Simulation summary

Rb2Cd2SnTe4 (C2/m, #12); PET-MAD-S 1.6 (machine-learned potential); atomic volume 36.7 Å³ per atom
CaSn2Sb (P4/mmm, #123), -4.5% biaxial strain parallel to (001); r2SCAN+D3(BJ); density of states N(E) averaged over approximately E_F ± 0.2 eV 0.455 states/eV per atom; avg. in-plane stress (+ = tension) -3.403 GPa